r²SCAN, harmonic run on ilmenite-type CuVO3 [R-3], element: Cu finished: RMS displacement of Cu along one axis at 298 K (r2SCAN) = 0.093 Å
r²SCAN, harmonic run on CuZnScTe3 [C2/m], element: Cu finished: RMS displacement of Cu along one axis at 298 K (r2SCAN) = 0.1252 Å